Formula; Theory; Result
S-doped Mo Σ17(334) grain boundary (interstitial site 3); LDA (SIESTA, on a learned potential's structure, single-ζ); specific resistance 0.7851 fΩ m²
O/W(110) after exposure to 10 L of O2 at 300 K; kinetic Monte Carlo on the mean of r²SCAN and BEEF-vdW; oxygen coverage 0.64 ML
O/Pd/Os/Pd(111); PET-MAD (a learned potential); "O adsorption energy at 1/4 ML -1.91 eV; O adsorption energy from 1/4 to 1/2 ML -1.24 eV; O adsorption energy from 1/2 to 1 ML -0.11 eV; upright O vibration at 1/4 ML 444 cm⁻¹"
P hopping along Si³⁺-O-Ge(for Si⁴⁺) at a rough Si(001)/SiO2 interface (across 28: Si-O-Si 163°); HSE06 (VASP, on a learned potential's structure); "formation energy relative to the atom in crystalline Si 3.85 eV; energy change in the hop -0.848 eV"